Simulation summary

orthorhombic Ge8SiC in Imm2, No. 44 by PET-OMAD-S (machine-learned potential) => Debye temperature from elastic wave velocities 363.3 K
tetragonal TiZn2Sn in P4/mmm, No. 123 by HSE06 => Debye temperature from elastic wave velocities 375.6 K
AlN in P42/mnm by r²SCAN => Debye temperature from elastic wave velocities 878.4 K [lab value: AlN (wurtzite, P63mc): Debye temperature 1150 K]
orthorhombic Ag2Te in P212121, No. 19 by r²SCAN => Debye temperature from elastic wave velocities 166.2 K [lab value: Ag2Te (α, monoclinic, P21/c): Debye temperature 150 K (80 K)]
Ru2NiGa in P4/mmm by GGA-PBEsol => Debye temperature from elastic wave velocities 457.6 K
RhAlF6 in R-3 by HSE06 => Debye temperature from elastic wave velocities 484.6 K
tetragonal CuAg2VTe4 in P-42m, No. 111 by PET-OMAD-S (machine-learned potential) => Debye temperature from elastic wave velocities 144.1 K
rhombohedral TlSrSCl in R3m, No. 160 by GGA-PBEsol => Debye temperature from elastic wave velocities 157.3 K
rhombohedral YAlCO in R-3m, No. 166 by GGA-PBEsol => Debye temperature from elastic wave velocities 682.5 K
monoclinic Ta2PdAuAl2 in C2/m, No. 12 by HSE03 => Debye temperature from elastic wave velocities 378.6 K
ZrSi3C4 in Amm2 by GFN1-xTB (tight binding) => Debye temperature from elastic wave velocities 621.4 K
rhombohedral SrMg2Rh in R3m, No. 160 by GGA-PBEsol => Debye temperature from elastic wave velocities 234.4 K
rhombohedral Sr3VAsO8 in R3m, No. 160 by PET-MAD-S 1.6 (machine-learned potential) => Debye temperature from elastic wave velocities 408.9 K
Ba5N2S2 in C2/m by SevenNet-0+D3(BJ) (machine-learned potential) => Debye temperature from elastic wave velocities 183.2 K
orthorhombic Al5PAs2Sb2 in Imm2, No. 44 by PET-OMat-S (machine-learned potential) => Debye temperature from elastic wave velocities 352.2 K
tetragonal ZnInAlTe4 in I-4, No. 82 by optB88-vdW => Debye temperature from elastic wave velocities 189.7 K
PtCoSi in F-43m by GGA-PBEsol => Debye temperature from elastic wave velocities 367.3 K
La3As2O in Immm by HSE06 => Debye temperature from elastic wave velocities 286.0 K
cubic SrCaAuAg in F-43m, No. 216 by GGA-PBEsol => Debye temperature from elastic wave velocities 179.3 K
monoclinic Cd2Zn3Se3TeS in Cm, No. 8 by GGA-PBEsol => Debye temperature from elastic wave velocities 230.4 K
trigonal LiTlZrF6 in P312, No. 149 by GGA-PBEsol => Debye temperature from elastic wave velocities 199.4 K
monoclinic Cd2Nb2S7 in C2/m, No. 12 by PET-OMat-S (machine-learned potential) => Debye temperature from elastic wave velocities 190.3 K
rhombohedral NaSbS2 in R3m, No. 160 by GGA-PBEsol => Debye temperature from elastic wave velocities 275.2 K
ScZr2Al in I-4m2 by GGA-PBEsol => Debye temperature from elastic wave velocities 379.3 K